First-principles data

Q: What does hybrid DFT (HSE06) give for Au on the B site in h-BN (space group P63/mmc)?
A: The d_NN(Au–N) at q = +1 is 1.94 Å, the Δr(Au) from the lattice site, q = +1 is 1.29 Å, the d_NN(Au–N) at q = 0 is 2.04 Å, the Δr(Au) from the lattice site, q = 0 is 1.27 Å, the d_NN(Au–N) at q = -1 is 2.12 Å and the Δr(Au) from the lattice site, q = -1 is 1.27 Å.

Q: What does hybrid DFT (HSE06) give for Au on the Si site in alpha-Si3N4 (space group P31c) (on the 6c site with 4 N neighbours at a mean 1.74 Å)?
A: The d_NN(Au–N) at q = +3 is 2.11 Å, the Δr(Au) from the lattice site, q = +3 is 1.57 Å, the d_NN(Au–N) at q = +1 is 1.87 Å, the Δr(Au) from the lattice site, q = +1 is 0.36 Å, the d_NN(Au–N) at q = 0 is 1.97 Å and the Δr(Au) from the lattice site, q = 0 is 0.35 Å.